RPBE + dilute-defect thermodynamics run on Al3Nb (space group I4/mmm), Nb on Al's site paired with interstitial Al, lowest such form found, D022 structure (remark: not checked against measurements) finished: effective (Arrhenius) formation energy at 300 °C (stoichiometric crystal) = 5.87 eV, effective (Arrhenius) formation energy at 300 °C (0.2 at.% excess Al) = 7.50 eV, effective (Arrhenius) formation energy at 300 °C (0.2 at.% excess Nb) = 4.66 eV
r2SCAN + dilute-defect thermodynamics run on Al3Y (space group P63/mmc), Y_Al antisite paired with an Al interstitial, lowest-energy structure identified (remark: not checked against measurements) finished: effective (Arrhenius) formation energy at 300 °C (stoichiometric crystal) = 5.63 eV, effective (Arrhenius) formation energy at 300 °C (0.2 at.% excess Al) = 6.85 eV, effective (Arrhenius) formation energy at 300 °C (0.2 at.% excess Y) = 3.40 eV
PBEsol + dilute-defect thermodynamics run on Ni3Si (space group Pm-3m), Ni vacancy (remark: the same calculation in r2SCAN missed its lab check on diffusion in compounds; uses lower magnetic states in which it wasn't relaxed) finished: effective (Arrhenius) formation energy at 300 °C (stoichiometric crystal) = 1.58 eV, effective (Arrhenius) formation energy at 300 °C (0.2 at.% excess Ni) = 1.88 eV, effective (Arrhenius) formation energy at 300 °C (0.2 at.% excess Si) = 1.29 eV
r2SCAN + dilute-defect thermodynamics run on Ru2Si (space group Pnma), interstitial Ru, Ru-Ru dumbbell on Ru's site, oriented about ⟨010⟩ (remark: not checked against measurements) finished: effective (Arrhenius) formation energy at 300 °C (stoichiometric crystal) = 4.26 eV, effective (Arrhenius) formation energy at 300 °C (0.2 at.% excess Ru) = 3.91 eV, effective (Arrhenius) formation energy at 300 °C (0.2 at.% excess Si) = 4.62 eV
PBEsol + dilute-defect thermodynamics run on Al2Y (space group Fd-3m), V_Y defect (remark: the same calculation in r2SCAN missed its lab check on diffusion in compounds) finished: effective (Arrhenius) formation energy at 300 °C (stoichiometric crystal) = 1.90 eV, effective (Arrhenius) formation energy at 300 °C (0.2 at.% excess Al) = 0.77 eV, effective (Arrhenius) formation energy at 300 °C (0.2 at.% excess Y) = 3.05 eV
RPBE + dilute-defect thermodynamics run on Zr2Si (dizirconium silicide) (space group I4/mcm), Si_Zr defect (remark: not checked against measurements) finished: effective (Arrhenius) formation energy at 300 °C (stoichiometric crystal) = 2.30 eV, effective (Arrhenius) formation energy at 300 °C (0.2 at.% excess Si) = 0.00 eV, effective (Arrhenius) formation energy at 300 °C (0.2 at.% excess Zr) = 5.50 eV
PBEsol + dilute-defect thermodynamics run on W5Si3 (space group I4/mcm), W vacancy, site of multiplicity 16 and symmetry m.. (remark: the same calculation in r2SCAN missed its lab check on diffusion in compounds) finished: effective (Arrhenius) formation energy at 300 °C (stoichiometric crystal) = 1.42 eV, effective (Arrhenius) formation energy at 300 °C (0.2 at.% excess Si) = 0.85 eV, effective (Arrhenius) formation energy at 300 °C (0.2 at.% excess W) = 1.64 eV
RPBE + dilute-defect thermodynamics run on OsAl (space group Pm-3m), V_Os defect (remark: the same calculation in r2SCAN missed its lab check on diffusion in compounds; uses lower magnetic states in which it wasn't relaxed) finished: effective (Arrhenius) formation energy at 300 °C (stoichiometric crystal) = 1.34 eV, effective (Arrhenius) formation energy at 300 °C (0.2 at.% excess Al) = 0.82 eV, effective (Arrhenius) formation energy at 300 °C (0.2 at.% excess Os) = 1.85 eV
RPBE + dilute-defect thermodynamics run on RuAl (ruthenium aluminide) (space group Pm-3m), Ru_i defect, Ru-Ru split interstitial at an Ru site, axis close to ⟨010⟩ (remark: not checked against measurements; uses lower magnetic states in which it wasn't relaxed) finished: effective (Arrhenius) formation energy at 300 °C (stoichiometric crystal) = 5.00 eV, effective (Arrhenius) formation energy at 300 °C (0.2 at.% excess Al) = 5.52 eV, effective (Arrhenius) formation energy at 300 °C (0.2 at.% excess Ru) = 4.47 eV
PBEsol + dilute-defect thermodynamics run on Al4Ca (space group I4/mmm), Ca_i defect, Ca-Ca split interstitial at an Ca site, axis close to ⟨001⟩ (remark: not checked against measurements) finished: effective (Arrhenius) formation energy at 300 °C (stoichiometric crystal) = 3.64 eV, effective (Arrhenius) formation energy at 300 °C (0.2 at.% excess Al) = 4.05 eV, effective (Arrhenius) formation energy at 300 °C (0.2 at.% excess Ca) = 1.60 eV
r2SCAN + dilute-defect thermodynamics run on Mo5Si3 (pentamolybdenum trisilicide) (space group I4/mcm), Si_Mo defect, site of multiplicity 16 and site symmetry m.. (remark: not checked against measurements) finished: effective (Arrhenius) formation energy at 300 °C (stoichiometric crystal) = 2.47 eV, effective (Arrhenius) formation energy at 300 °C (0.2 at.% excess Mo) = 3.60 eV, effective (Arrhenius) formation energy at 300 °C (0.2 at.% excess Si) = 0.77 eV
RPBE + dilute-defect thermodynamics run on Zr3Al (space group Pm-3m), Al_Zr defect (remark: not checked against measurements) finished: effective (Arrhenius) formation energy at 300 °C (stoichiometric crystal) = 0.79 eV, effective (Arrhenius) formation energy at 300 °C (0.2 at.% excess Al) = 0.00 eV, effective (Arrhenius) formation energy at 300 °C (0.2 at.% excess Zr) = 1.58 eV
RPBE + dilute-defect thermodynamics run on CaSi2 (space group R-3m), Si on Ca's site (remark: not checked against measurements) finished: effective (Arrhenius) formation energy at 300 °C (stoichiometric crystal) = 1.62 eV, effective (Arrhenius) formation energy at 300 °C (0.2 at.% excess Ca) = 4.05 eV, effective (Arrhenius) formation energy at 300 °C (0.2 at.% excess Si) = 0.40 eV
RPBE + dilute-defect thermodynamics run on Al8Mo3 (space group C2/m), Al_i defect, in an interstitial hole, non-split, lowest formation energy among the sites found, unit cell with beta = 101 deg (remark: not checked against measurements) finished: effective (Arrhenius) formation energy at 300 °C (stoichiometric crystal) = 3.64 eV, effective (Arrhenius) formation energy at 300 °C (0.2 at.% excess Al) = 3.13 eV, effective (Arrhenius) formation energy at 300 °C (0.2 at.% excess Mo) = 4.08 eV
r2SCAN + dilute-defect thermodynamics run on Al2Ca (space group Fd-3m), Ca on Al's site paired with interstitial Al, lowest such form found (remark: not checked against measurements) finished: effective (Arrhenius) formation energy at 300 °C (stoichiometric crystal) = 4.36 eV, effective (Arrhenius) formation energy at 300 °C (0.2 at.% excess Al) = 5.26 eV, effective (Arrhenius) formation energy at 300 °C (0.2 at.% excess Ca) = 3.02 eV
RPBE + dilute-defect thermodynamics run on Al3Sc (scandium trialuminide) (space group Pm-3m), Sc_Al defect (remark: not checked against measurements) finished: effective (Arrhenius) formation energy at 300 °C (stoichiometric crystal) = 1.52 eV, effective (Arrhenius) formation energy at 300 °C (0.2 at.% excess Al) = 2.99 eV, effective (Arrhenius) formation energy at 300 °C (0.2 at.% excess Sc) = 0.00 eV
RPBE + dilute-defect thermodynamics run on RhSi (rhodium silicide) (space group P213), V_Si defect (remark: the same calculation in r2SCAN missed its lab check on diffusion in compounds) finished: effective (Arrhenius) formation energy at 300 °C (stoichiometric crystal) = 1.02 eV, effective (Arrhenius) formation energy at 300 °C (0.2 at.% excess Rh) = 0.01 eV, effective (Arrhenius) formation energy at 300 °C (0.2 at.% excess Si) = 2.04 eV
RPBE + dilute-defect thermodynamics run on Al3V (space group I4/mmm), V on Al's site, site of multiplicity 4 and symmetry -4m2, D022 structure (remark: not checked against measurements) finished: effective (Arrhenius) formation energy at 300 °C (stoichiometric crystal) = 1.45 eV, effective (Arrhenius) formation energy at 300 °C (0.2 at.% excess Al) = 3.01 eV, effective (Arrhenius) formation energy at 300 °C (0.2 at.% excess V) = 0.28 eV
RPBE + dilute-defect thermodynamics run on Al3Ti (titanium trialuminide) (space group I4/mmm), Al_i defect, Al-Al dumbbell on the Al site, approximately along ⟨001⟩, D0_22 structure (remark: not checked against measurements) finished: effective (Arrhenius) formation energy at 300 °C (stoichiometric crystal) = 2.13 eV, effective (Arrhenius) formation energy at 300 °C (0.2 at.% excess Al) = 1.82 eV, effective (Arrhenius) formation energy at 300 °C (0.2 at.% excess Ti) = 2.43 eV
PBEsol + dilute-defect thermodynamics run on Pd2Al3 (space group P-3m1), V_Pd defect (remark: the same calculation in r2SCAN missed its lab check on diffusion in compounds) finished: effective (Arrhenius) formation energy at 300 °C (stoichiometric crystal) = 0.97 eV, effective (Arrhenius) formation energy at 300 °C (0.2 at.% excess Al) = 0.60 eV, effective (Arrhenius) formation energy at 300 °C (0.2 at.% excess Pd) = 1.44 eV
PBEsol + dilute-defect thermodynamics run on Zr4Al3 (space group P6/mmm), interstitial Zr, in an open site, not as a dumbbell, lowest such form found (remark: not checked against measurements) finished: effective (Arrhenius) formation energy at 300 °C (stoichiometric crystal) = 4.76 eV, effective (Arrhenius) formation energy at 300 °C (0.2 at.% excess Al) = 5.37 eV, effective (Arrhenius) formation energy at 300 °C (0.2 at.% excess Zr) = 4.16 eV
r2SCAN + dilute-defect thermodynamics run on Hf2Si (space group I4/mcm), interstitial Hf, in an open site, not as a dumbbell, lowest such form found (remark: not checked against measurements) finished: effective (Arrhenius) formation energy at 300 °C (stoichiometric crystal) = 7.60 eV, effective (Arrhenius) formation energy at 300 °C (0.2 at.% excess Hf) = 6.29 eV, effective (Arrhenius) formation energy at 300 °C (0.2 at.% excess Si) = 8.50 eV
PBEsol + dilute-defect thermodynamics run on Ni2Si (dinickel silicide) (space group Pnma), Ni_Si defect (remark: not checked against measurements) finished: effective (Arrhenius) formation energy at 300 °C (stoichiometric crystal) = 0.91 eV, effective (Arrhenius) formation energy at 300 °C (0.2 at.% excess Ni) = 0.00 eV, effective (Arrhenius) formation energy at 300 °C (0.2 at.% excess Si) = 3.30 eV
PBEsol + dilute-defect thermodynamics run on Os2Al3 (space group I4/mmm), V_Os defect (remark: the same calculation in r2SCAN missed its lab check on diffusion in compounds; uses lower magnetic states in which it wasn't relaxed) finished: effective (Arrhenius) formation energy at 300 °C (stoichiometric crystal) = 1.85 eV, effective (Arrhenius) formation energy at 300 °C (0.2 at.% excess Al) = 1.03 eV, effective (Arrhenius) formation energy at 300 °C (0.2 at.% excess Os) = 2.66 eV